Compound & Space group & Case & Functional & Remark & Result \\
\hline
α-GaN & - & (Fᵢ–Fᵢ) defect complex, charge -1, spin 1/2, about Cs symmetry, nucleus: N with 3 Ga at 1.90 to 1.96 Å, with the most spin & PBEsol on HSE06 geometries & - & isotropic hyperfine parameter A_iso of ¹⁴N 24.5 MHz; ¹⁴N anisotropic hyperfine constant b (A∥ = a + 2b) 35.4 MHz; ¹⁴N NQCC 3.29 MHz; local spin population from Voronoi analysis 0.719 electrons \\
otherwise H-covered Si(110) & - & band of the Si-H stretch of SiH3 bonded to Ge (2 modes per cell) at the reacting site after the step SiH4(g) → SiH3* + H* (at two bonded surface atoms (bare Ge and bare Ge)), 1.3 nm² cell & PBEsol & the product may have lower forms & ω_harm (intensity-weighted mean) 2136 cm^-1 \\
CuAl2 & I4/mcm & N trapped at a vacancy of Cu, N next to 4 Al & PBEsol on rescaled r²SCAN geometries & not checked against measurements & interstitial N–vacancy binding energy without zero-point correction (positive = attractive) 0.21 eV; N–vacancy binding energy (relative to interstitial N, positive for attraction, with r2SCAN ZPE correction) 0.21 eV \\
rhombohedral ZnInGaO₄ & R3m & Cr_In, ordered supercell, q = 0, 3 unpaired spins, defect density 1e20 cm⁻³ & PBEsol (partly with r²SCAN force constants) + T-matrix and Boltzmann transport & the same calculation in r2SCAN missed its lab check; leaves out scattering by the defect's spin or reorientation; the real, disordered material conducts heat much less well & mean phonon-defect scattering rate at 0.5 THz (mass perturbation only) 0.0049 ns⁻¹; mean phonon-defect scattering rate at 1 THz (mass perturbation only) 0.073 ns⁻¹; mean phonon-defect scattering rate at 1.5 THz (mass perturbation only) 0.40 ns⁻¹; mean phonon-defect scattering rate at 2 THz (mass perturbation only) 0.89 ns⁻¹; mean phonon-defect scattering rate at 3 THz (mass perturbation only) 10 ns⁻¹; mean phonon-defect scattering rate at 4 THz (mass perturbation only) 19 ns⁻¹ \\
sapphire (Al₂O₃) & - & Fe_Al, net spin moment: 4 μB for charge +1, 5 μB for charge 0, metastable defect configuration for charge +1 & r2SCAN & the carrier changes its orbital on the way; from an extrapolated curve; such barriers missed their lab check, and real ones can be far lower & classical hole capture barrier at charge 0 from the configuration coordinate diagram 0.00 eV \\
rutile TiO₂ & - & (001) film, in-plane lattice parameters shifted 50% of the way to those of IrO₂, space group P42/mnm, axes a ≤ b as in the ideal rutile cell & r²SCAN+rVV10 & this method missed its lab check; r2SCAN+rVV10 missed a lab check of how strain shifts anatase's soft mode; undoped rutile TiO2 comes out much too soft & soft-mode wavenumber along a 134 cm^-1; b-axis soft-mode frequency 134 cm^-1; soft phonon frequency for polarization along c 128 cm^-1; soft-mode fraction of the ionic dielectric constant along a 0.97; ratio of the soft-mode dielectric strength to the ionic permittivity along b 0.97; soft-mode fraction of the ionic dielectric tensor component ε_ion,cc 1 \\
hydrogenated amorphous carbon (a-C:H) with 36% H (modelled as C96H54) & - & one CO2 molecule, at one cell's lowest site, centred 2.44 Å from the nearest atom of the undisturbed glass, closest contact O to H 2.48 Å & r²SCAN on r²SCAN+rVV10 geometries & not checked against measurements; the glass is a bond-switching model; for the intact gas, which may also react with the glass & solution energy E_sol (gas-phase reference, negative = bound) -0.10 eV \\
interstitial H in amorphous In-Ga-Zn oxide (In:Ga:Zn = 2:1:3) & - & 162-atom sample no. 6, Fermi level at the conduction band minimum, against ½H2 & DD-PBE0 & a learned potential made the glass; not checked against measurements & formation energy of the most favorable site in the +1 charge state -1.07 eV; formation energy of the charge -1 defect at its most stable site, with only hydrides counted in the -1 state 0.61 eV \\
amorphous SiO2 with 4.1 F per nm² & - & etch step (*O)2SiF2 + HF(g) + NH3(g) → (*O)SiF3 + *OH + NH3(g) (HF breaking the Si-O back bond, with NH3 as the proton's relay), at the Si that starts bonded to F at 1.56, F at 1.58, O at 1.60 and O at 1.61 Å, whose 1.61 Å bond breaks, 1.45 nm² cell & HSE06-D3(BJ)//r²SCAN+rVV10 & not checked against measurements; one patch of a glass that a learned potential made; one site of one small amorphous model; the surface is metastable, as it has a lower form & E_rxn (non-interacting products minus non-interacting reactants) -0.30 eV; final-state energy relative to the separated reactants (products still adsorbed) -1.06 eV; E_des of the gaseous product 0.76 eV \\
gas-phase DEA channel As(SH) + e⁻ → As⁻ + SH & - & - & CCSD(T)//ωB97X-D3(BJ) & not checked against measurements & thermodynamic threshold energy at 0 K 1.63 eV \\
monoclinic VBr₂ & C2/m & - & optB88-vdW//rev-vdW-DF2 & open d shells are described poorly without a U; only collinear orders in a small cell were searched & net magnetisation per formula unit 0.00 Bohr magnetons; largest local moment 2.60 Bohr magnetons \\
dissociation of adsorbed (CH₃)₃CN into adsorbed CH₃C(CH₂)(CH₃)N and H on Mo(321) & - & - & rev-vdW-DF2 & - & length of the breaking C-H bond in the transition state 1.53 Å; absolute value of the transition-state imaginary frequency, frozen slab 1041 cm^-1; Q_ads^TS (Bader, net) -1.29 e; zero-point energy contribution to the forward activation barrier -0.18 eV \\
transition state of the gas-phase abstraction Rh(Me-amd)(CO)2 + H → Rh(CH3NC(CH2)NCH3)(CO)2 + H2 & - & doublet path; Me-amd: N,N'-dimethylacetamidinate & ωB97X-D3(BJ) & - & imaginary frequency magnitude 1500 cm^-1; Hirshfeld fragment charge (first reactant) 0.00 e; N_α − N_β on the first reactant fragment 0.56 \\
gaseous RuHF4 & - & - & ωB97M-V//PBE0-D3(BJ) & - & multiplicity (2S + 1) of the ground state 4 \\
AlMe2Cl adsorbed on hydroxylated MgO(111), with 13.1 bridging OH per nm² & - & coverage 1.09 per nm², intact & rev-vdW-DF2//r²SCAN+rVV10 & not checked against measurements & binding energy relative to ½ (Me2AlCl)2 in the gas phase (negative = more stable than the free molecule) -1.21 eV \\
the gas-phase dissociative ionization e⁻ + Fe(CO)3(CNMe) → Fe(CO)3 + CNMe⁺ + 2 e⁻ & - & CNMe: methyl isocyanide & B2GP-PLYP-D3(BJ)//ωB97X-D3(BJ) & not checked against measurements; a ground state's spin is unsure; spin-contaminated & thermodynamic threshold energy at 0 K 12.72 eV \\
splitting of a free GeF₃ molecule into neutral GeF₂ and F fragments & - & - & B2GP-PLYP-D3(BJ)//ωB97X-D3(BJ) & not checked against measurements & energy required to break the bond at T = 0 K 2.86 eV \\
dimer-reconstructed Ge(100)-(2×1) surface with each dimer atom capped by one Cl & - & etch step (*Ge)2GeCl2 + Cl(g) → (*Ge)GeCl3 + *Ge• (Cl• breaking the Ge-Ge back bond; once the site has reacted with 1 Cl2), 1.28 nm² surface cell & RPBE//r²SCAN+rVV10 & not checked against measurements; includes the strain of a crowded layer; the path was followed in a higher electronic state; without the halogen atom's spin-orbit coupling & reaction energy referenced to the separated reactants -1.73 eV \\
dissociative electron ionisation of an isolated C₂HCl₃ molecule giving neutral CCl₂CCl, H⁺ and 2 outgoing electrons & - & parent molecule: trichloroethylene & r²SCAN-D4//ωB97X-D3(BJ) & - & thermodynamic threshold energy at 0 K 18.06 eV \\
an isolated pair of neutral B and Ar atoms & - & lowest electronic state found, relative to the separate atoms & scalar-relativistic PBE0 & not checked against measurements & interatomic potential at 0.3 Å 964.7 eV; interatomic potential at 0.35 Å 671.6 eV; interatomic potential at 0.4 Å 482.4 eV; interatomic potential at 0.45 Å 357.8 eV; interatomic potential at 0.5 Å 274.0 eV; interatomic potential at 0.6 Å 172.9 eV \\
beta-Si3N4 & P63/m & Re on Si's site & r2SCAN & - & rhenium Bader net charge at a total defect charge of +2 2.26 e; rhenium Bader net charge at a total defect charge of +1 2.07 e; rhenium Bader net charge at a total defect charge of 0 1.77 e; rhenium Bader net charge at a total defect charge of -1 1.44 e; rhenium Bader net charge at a total defect charge of -3 0.82 e; rhenium Bader net charge at a total defect charge of -4 0.68 e \\
Ru(acac)3 adsorbed on Ru(0001) precovered with 0.6 acac per nm² & - & 1.59 nm² cell, acac: acetylacetonate & rev-vdW-DF2 & - & shortest bond from adsorbate Ru to surface Ru 3.11 Å; shortest C–Ru bond length between adsorbate and surface 2.16 Å; shortest O–Ru bond length between adsorbate and surface 2.02 Å; maximum C–C bond distance in the adsorbate 1.52 Å; longest ruthenium-oxygen bond length in the adsorbate 2.10 Å; longest carbon-oxygen bond length in the adsorbate 1.42 Å \\
CO⁺ formation by elimination of neutral GaCl₃ from gas-phase GaCl₃(CO)⁺ & - & - & ωB97M-V//ωB97X-D3(BJ) & not checked against measurements & energy change on dissociation at 0 K 3.69 eV \\
lanthanum-doped Al₀.₇₅Sc₀.₂₅N, rocksalt phase, doping level 4.17% of cation sites & - & stress-free, Al₃₄Sc₁₂La₂N₄₈ SQS supercell, one configuration & HSE06 on r²SCAN+rVV10 geometries & this method missed its lab check & theoretical energy band gap (counting any defect levels) 2.45 eV \\
dissociation of adsorbed SiFI into SiI* and F* on Si-terminated NiSi₂(111) & - & - & harmonic transition-state theory on optB88-vdW//rev-vdW-DF2 & the same calculation in rev-vdW-DF2 missed its lab check on barriers; only an estimate, as no saddle converged & log₁₀ of the forward rate constant k_f (s⁻¹) at 200 °C 5.6; log₁₀ of the forward rate constant k_f (s⁻¹) at 300 °C 6.8; log₁₀ of the forward rate constant k_f (s⁻¹) at 400 °C 7.7; log10 of the reverse rate constant in s⁻¹ at 300 °C, per site at unit coverages 3.8 \\
periodic stack of TiO₂ and SnO₂ (100) layers sharing one rutile lattice & - & alternating blocks of 3 and 1 cation layers, unstressed cell, SG P2 & r²SCAN+rVV10 & not checked against measurements & proportion of the valence band edge derived from oxygen states 0.99; titanium character of the conduction-band-edge states 0.89; oxygen character of the conduction-band-edge states 0.07 \\
gaseous ZrF2(NMe2) & - & name: (dimethylamido)difluorozirconium & ωB97M-V//ωB97X-D3(BJ) & - & Zr 4d contribution to the orbital from which the electron is removed in vertical ionisation 62 %; Zr 5s contribution to the orbital from which the electron is removed in vertical ionisation 34 %; r.m.s. radius of the orbital that loses an electron on vertical ionisation 1.6 Å \\
gaseous MoCl(NH2)4 & - & - & ωB97M-V//PBE0-D3(BJ) & - & multiplicity (2S + 1) of the ground state 2 \\
wz-GaN with a cation-site In concentration of 16.7% & - & (0001) layer biaxially strained by 0%, one Ga₄₀In₈N₄₈ quasirandom cell, no configurational averaging & r²SCAN+rVV10 & this method missed its lab check & ε_∞ perpendicular to c 5.73; optical dielectric constant along the c-axis 5.90 \\
a-Si₂N₂O with NH₂, OH and NH surface densities of 1.7, 3.4 and 3.4 nm⁻² & - & reaction O-H* + MoOCl4 → O-MoCl4(OH)*, 1.18 nm² supercell, gas pressure 10 Pa & transition-state theory on rev-vdW-DF2//r²SCAN+rVV10 & this method missed its lab check on sticking probabilities; a higher saddle may lie on the way; its edge-sharing tetrahedra may be unusually reactive; one patch of a glass that a learned potential made; the product can fall back, so it assumes a further step that takes 1 s; the product is barely a minimum; the slab has a lower form; with estimated vibrations & log₁₀ of the net reaction rate per surface site (s⁻¹) at 150 °C, side reactions ignored -10.6; log₁₀ of the net reaction rate per surface site (s⁻¹) at 250 °C, side reactions ignored -11.4; log₁₀ of the net reaction rate per surface site (s⁻¹) at 350 °C, side reactions ignored -11.9; log₁₀ of the net reaction rate per surface site (s⁻¹) at 450 °C, side reactions ignored -12.3 \\
CuAu-type In₀.₅Ga₀.₅As & - & Pt_Ga, μ_tot(q = 0) = 1 μB, μ_tot(q = -1) = 0 μB & r2SCAN & one charge would lose its carrier to a band; such values missed their lab check & spectral width of the emission at T = 0 K (h⁺ capture, initial q = -1) 0.09 eV \\
gas-phase reaction Mo(NEt2)4 → Mo(NEt2)3 + NEt2 & - & - & ωB97M-V//PBE0-D3(BJ) & not checked against measurements & bond dissociation enthalpy (BDE) at 298 K 264.8 kJ/mol; G(products) − G(reactants) at 298 K and 1 bar 202 kJ/mol; G(products) − G(reactants) at 500 K and 1 bar 156 kJ/mol; G(products) − G(reactants) at 700 K and 1 bar 110 kJ/mol \\